Calculated properties

trigonal NbTa<sub>2</sub>N<sub>3</sub> [P3, #143] | PET-MAD-S 1.6 (machine-learned potential) | bulk modulus: 275 GPa